Simulation summary

| Formula | System | Functional | Remark | Result |
|---|---|---|---|---|
| the gas-phase reaction Al(C2H5)2(MeCp) → Al(C2H5)(MeCp)(CH2) + CH3 | - | a collision-limit estimate on r2SCAN-D4//PBE0-D3(BJ) with Lindemann falloff | not checked against measurements | log10 of an upper bound on the rate constant in s⁻¹ (300 °C, in 100 Pa of N2) -9.1 |
| amorphous InGaZnO_x (In/Ga/Zn molar ratio 10/1/1) | O atom (of a hydroxyl; neighbours In at 2.12 Å (which has 6 O), In at 2.27 Å (5 O), In at 2.31 Å (6 O); H at 1.002 Å; 1.0 Å from the defect) at interstitial H (charge +1; as a hydroxyl; nearest metals In at 2.7 Å, In at 2.7 Å, In at 2.8 Å, In at 2.8 Å and In at 2.9 Å) | LAK ΔSCF on r2SCAN geometries | a learned potential made the glass; without the cell's charged background, about 0.2 eV higher per unit of positive charge | core-level O 1s binding-energy shift (relative to its element's mean in the defect-free film) 1.78 eV |
| a-HfO₂ slab with 6.7 surface OH per nm² | reaction OH* + BuPO3H2 → O2P(OH)Bu* + H2O (BuPO3H2 = butylphosphonic acid), 10 Pa gas pressure, 1.19 nm² cell | transition-state theory on HSE06-D3(BJ)//r2SCAN+rVV10 | r2SCAN+rVV10 missed its lab check on sticking probabilities; a higher saddle may lie on the way; a lower path may exist; one patch of a glass that a learned potential made; with estimated vibrations | Arrhenius activation energy of the reaction from the adsorbed state (250 °C) 0.17 eV; log10 of the rate constant of the reaction from the adsorbed state in s⁻¹ (250 °C) 11.0; log10 of the reverse rate constant in s⁻¹ (250 °C) 12.1; log10 of the reaction probability per collision (250 °C) 0.0 |
| clean (110) surface of molybdenum | MoCl5 adsorbed on a full inhibitor layer of acetone (bound by acetone → C3H5O* + ½ H2; 4.6 per nm²), in-plane cell area 1.54 nm² | transition-state theory on r2SCAN+rVV10 | not checked against measurements; each molecule is taken to wait as the bound ion; the adsorbed precursor is ionized, so this holds only at about one per cell; with estimated vibrations | Arrhenius activation energy of molecular desorption (400 °C) 1.74 eV; log10 of the prefactor of molecular desorption in s⁻¹ (400 °C) 16.8; log10 of the rate constant of molecular desorption in s⁻¹ (250 °C) 0.1; log10 of the rate constant of molecular desorption in s⁻¹ (400 °C) 3.8; log10 of the rate constant of molecular desorption in s⁻¹ (550 °C) 6.2 |
| amorphous SiO₂ surface with OH at an areal density of 4.1 nm⁻² | C atom (in a molecule with no bond to the surface; bonded to 3 H and N; one of 10 alike) of intact adsorbed Ta(NMe2)5, adsorbate coverage of 0.69 per nm² | r2SCAN on r2SCAN+rVV10 geometries | one small patch, and a learned potential made the glass; the surface is metastable, as it has a lower form; at best metastable, as a reacted form is lower | Bader charge of C (ground state) 0.29 e; Bader charge of C (with the core hole, counting its charge) -0.74 e; adsorbate's gain of Bader electrons with the core hole (which overstates the charge transfer) 0.05; range of the initial-state C 1s shifts over the like atoms (highest less lowest) 0.66 eV |
| dissociative electron capture by gaseous MgCl(OH) to give Mg(OH) + Cl⁻ | - | PBE0-D3(BJ)//ωB97X-D3(BJ) | not checked against measurements | thermochemical threshold energy at 0 K 1.14 eV |
| CuCl2(001) | reaction Cu* + 2 Cl* + 2 CH3OH(g) → Cu vacancy + Cu(OCH3)2(g) + 2 HCl(g) at a top Cu atom (originally bonded to 4 Cl), 1.67 nm² cell | RPBE//r2SCAN+rVV10 | r2SCAN+rVV10 missed its lab check on which materials etch; a lower magnetic state may exist; its electronic state is in doubt | overall reaction energy per atom removed 2.59 eV |
| gas-phase ion-pair formation e⁻ + tmeda → (CH3)2NCHCH2N(CH3)2⁺ + H⁻ + e⁻ | parent molecule: tetramethylethylenediamine | PBE0-D3(BJ)//ωB97X-D3(BJ) | not checked against measurements | thermochemical threshold energy at 0 K 8.19 eV |
| the reaction CHNH* → HCN* + H* on Ir(111) | - | harmonic transition-state theory on optB88-vdW//rev-vdW-DF2 | the same calculation in rev-vdW-DF2 missed its lab check on barriers | log10 of the forward rate constant in s⁻¹ (200 °C) -0.3; log10 of the forward rate constant in s⁻¹ (300 °C) 2.0; log10 of the forward rate constant in s⁻¹ (400 °C) 3.7; log10 of the backward rate constant in s⁻¹ (300 °C, per site at unit coverages) 5.3 |
| gas-phase reaction RuCp2 → RuCp + Cp | - | ωB97M(2)//PBE0-D3(BJ) | not checked against measurements; far from the other functionals | bond dissociation enthalpy at 298 K 631.3 kJ/mol |
| polar orthorhombic HfO₂ (space group 29) with cation-site La at 6.25% and compensating O vacancies on 1.56% of the O sublattice | (001)-oriented film at -2% biaxial strain, single Hf₃₀La₂O₆₃ special quasirandom structure | r2SCAN | not checked against measurements | lattice constant a 5.175 Å; lattice constant b 4.956 Å; lattice constant c 5.174 Å |
| underdense amorphous InGaZnO₄ of density 5.24 g/cm³ | O atom (bonded to 2 In and 1 Zn; to 2 In, 1 Ga and 1 Zn without the defect; 3.53 Å from the defect) at an O vacancy holding two H (charge +2; as one H on metal and a hydroxyl; the missing O was bonded to 2 In and 2 Zn; nearest metals Zn at 1.9 Å, Zn at 2.0 Å, In at 2.3 Å, In at 2.7 Å and Ga at 3.5 Å) | r2SCAN | such values missed their lab check; a learned potential made the glass | quadrupole coupling C_Q of ¹⁷O 4.72 MHz; field-gradient asymmetry η 0.35 |
| CH₃C(CH₂)N(a) → CH₃C(CH)N(a) + H(a) on CoSi(100)-Co/Si | - | optB88-vdW//rev-vdW-DF2 | not checked against measurements | reaction energy (each species adsorbed separately) 0.16 eV |
| O guest atoms at the symmetric (202̄1)[12̄10] tilt boundary of hcp Ru | solute in interstitial positions, 4.18 per nm² of boundary area | LAK + Landauer transport | the same calculation in r2SCAN missed its lab check on pure metals' clean boundaries; may not be converged | specific resistance added to the clean boundary's 0.154 fΩ m²; specific resistance 0.620 fΩ m²; mean electron reflection probability 48.2 %; Landauer conductance per area 0.7779 ×10¹⁵ S/m² |
| amorphous InGaZnO_x (In/Ga/Zn molar ratio 3/1/1) | O atom (bonded to 3 In and 1 Ga at 1.98 to 2.45 Å), pristine, quenched model 2 | LAK on r2SCAN geometries | such values missed their lab check; a learned potential made the glass | quadrupole coupling C_Q of ¹⁷O -1.31 MHz |
| Cu2 cluster adsorbed on monolayer MoS₂ | no chemical reaction with the support | HSE06+D3(BJ)//r2SCAN+rVV10 | the same calculation in r2SCAN+rVV10 missed its lab check | energy of the heaped or upright form less the flat-lying form 0.07 eV |